Calculated properties

1. adsorbate-free TiN(100) versus a-Si3N4 with coverages of 4.3 NH2 nm⁻² and 4.3 NH nm⁻², initial uptake of RuO4 after the inhibitor benzenethiol (100 Pa; a layer with a one-molecule gap in each cell wherever it stays), p_precursor = 10 Pa: transition-state theory on rev-vdW-DF2//r2SCAN+rVV10 (no better than guessing on published processes) (remark: this method missed its lab check on sticking probabilities; first steps on ideal surfaces, not a film's selectivity; one patch of a glass that a learned potential made; the limits are for a further step that takes 1 s or no time; the slab has a lower form; this approach missed its lab check on selectivity; uptake on TiN(100) is rough) lower-bound estimate of the decadic logarithm of the uptake-rate ratio of TiN(100) to Si3N4 at 350 °C 7.8, log10(r_TiN(100)/r_Si3N4) upper bound (350 °C) 10.1